{"compound": "O(2×1)/Mo(110) with threefold-hollow adsorption at θ_O = 0.5", "system": "surface Mo atom (bonded to O and 10 Mo, and to C and O of the adsorbate; 1.1 Å below the adsorbate-free surface's top heavy atom; one of 3 alike) beside intact adsorbed tricarbonyl(1,3-cyclohexadiene)ruthenium, surface coverage 0.89 nm⁻²", "method": "r2SCAN ΔSCF on r2SCAN+rVV10 geometries", "remark": "its lab check passed, but had no case like this; a bond of the surface opens", "Mo 3d5/2 core-level binding energy (CLBE, Fermi-level reference, aligned to one measured peak) [eV]": 228.16, "Mo 3d5/2 CLS relative to the substrate component [eV]": 0.26, "Mo 3d5/2 core-level shift excluding final-state screening, relative to the same line of the substrate [eV]": 0.35, "core-hole screening contribution to the Mo 3d5/2 BE shift relative to the substrate signal [eV]": -0.09}